Simulation summary

We ran SG4 on the (110) surface plane of cubic Cs₂KRhCl₆ (Fm3̄m) (11.2 Å film) (remark: doubtful: it includes the strain energy of another functional's geometry) and found that its surface energy γ is 0.18 J m-2.
We ran GGA-PBEsol on the (100) surface plane of tetragonal CeRh₂Ge₂ (I4/mmm) (4.1 Å film) and found that its surface energy γ is 1.61 J m-2.
When the (10-10) surface of CrNi5 (P-62m) (7.4 Å film) is calculated with MEAM (force field), the surface energy γ is 1.94 J m-2.
We ran r²SCAN on the (110) surface of Cd2SSe (I41/amd) (7.8 Å film) and found that its surface energy γ is 0.60 J m-2.
When the (110) surface plane of tetragonal VPtGa (I4mm) (9.8 Å film) is calculated with r²SCAN, the surface energy γ is 1.84 J m-2.
When the (101̄0) surface plane of hexagonal YCu₃Ga₂ (P6₃/mmc) (3.5 Å film) is calculated with HSE06 (remark: doubtful: it includes the strain energy of another functional's geometry), the surface energy γ is 1.30 J m-2.
We ran PET-OMat-S (machine-learned potential) on the (001) surface of Ti3TaMo8 (Immm) (14.3 Å film) and found that its surface energy γ is 3.49 J m-2.
We ran SG4 on the (100) surface plane of tetragonal BaRhPtIn₂ (P4/nmm) (9.3 Å film) (remark: doubtful: it includes the strain energy of another functional's geometry) and found that its surface energy γ is 0.92 J m-2.
We ran GGA-PBEsol on the (112̄0) surface plane of rhombohedral BaZnAl₂ (R3̄m) (4.3 Å film) and found that its surface energy γ is 0.76 J m-2.
When the (100) surface plane of tetragonal Ga₅PAs₂Sb₂ (I4̄m2) (6.2 Å film) is calculated with optB88-vdW (remark: doubtful: it includes the strain energy of another functional's geometry), the surface energy γ is 0.66 J m-2.
We ran GGA-PBEsol on the (010) surface plane of monoclinic WSb₂S (C2/m) (7.9 Å film) and found that its surface energy γ is 1.05 J m-2.
When the (11-20) surface of PtNiF2 (R-3m) (7.0 Å film) is calculated with GGA-PBEsol, the surface energy γ is 0.83 J m-2.
When the (010) surface of TaWMo2 (Immm) (9.0 Å film) is calculated with r²SCAN, the surface energy γ is 3.09 J m-2.
When the (101̄0) surface plane of hexagonal Sc₂GeN (P6₃/mmc) (13.9 Å film) is calculated with r²SCAN (remark: doubtful: the cell's symmetry or starting geometry may have kept it from a lower structure), the surface energy γ is 1.91 J m-2.
We ran r²SCAN on the (100) surface of CsCaBr3 (Cmcm) (4.3 Å film) and found that its surface energy γ is 0.23 J m-2.
When the (11-20) surface of LiInSe2 (R-3m) (11.7 Å film) is calculated with r2SCAN+rVV10, the surface energy γ is 0.62 J m-2.